DFT results

Calculations on the recoil ejection of In from the surface of bare bixbyite In2O3(111) (kick 25° from the outward normal at a random open azimuth to the In atom, which has 5 In-O bonds to the surface and lies 0.87 Å below the highest atom, 1.78 nm² cell at 0 K) with DFT-r2SCAN yield a ⟨d(In-O)⟩ to the surface before the kick of 2.17 Å, a net atomic charge from Bader analysis of the In atom about to be kicked of 1.88 e and a pre-recoil average Bader net charge of the oxygen atoms bonded to it of -1.25 e.